Computed values

Formula  Space group  Theory  Mass that the first step takes up as H2 [%]
Zr6TcSb2  #189  r²SCAN  0.23